## tetragonal (P42/nmc) ZrO2 with Y on 3.12% of the cation sites, Ga on 3.12% of the cation sites and compensating vacancies on 1.56% of the O sites, stress-free, one quasi-random Zr30YGaO63 cell
DFT (PBEsol) results
remark: the same calculation in r2SCAN+rVV10 missed its lab check
εr^S (static, mean): 43.1
lowest principal low-frequency permittivity at constant strain, electronic plus ionic: 21.3
intermediate principal value of the clamped static dielectric tensor: 52.3
ε_max^S (static, largest principal value): 55.7